DFT results

crystal, space group, theory, result
AlMn2Ru2, "I4/mmm, #139", r²SCAN, formation energy per atom -0.36 eV/atom
Cu4K3Te4, "P63/mmc, #194", HSE06+D3, atomic volume 28.8 Å³ per atom
Co3GaGe2, "P6/mmm, #191", r²SCAN, B0 146 GPa
BiCrBPTe6, P-1, r2SCAN+rVV10, density ρ 6.08 g cm⁻³; decomposition energy (negative if stable) 100 meV/atom; cohesive energy 3.30 eV/atom
CsBiMoSe5, P1, r²SCAN, formation energy per atom -0.70 eV/atom
S5Sc2Ta, "P2/c, #13", r2SCAN+rVV10, atomic volume 20.6 Å³ per atom
Mo3Te5, "C2/m, #12", r2SCAN+rVV10, formation energy per atom -0.26 eV/atom
Fe4Ge2Tb, "P42/mnm, #136", r²SCAN, atomic volume 15.2 Å³ per atom